Ti2SiGe in P-6m2, As substituting for Ge, 12.5% As
functional: DFT-PBEsol
remark: doubtful: the average over energy may be far from the value at the Fermi level itself, and can even change the other way
density of electronic states g(E) within roughly 0.4 eV on either side of the Fermi level: 0.606 states/eV per atom

ThSiS in I4/mmm
functional: DFT-PBEsol
remark: doubtful
density of electronic states g(E) within roughly 0.4 eV on either side of the Fermi level: 0.219 states/eV per atom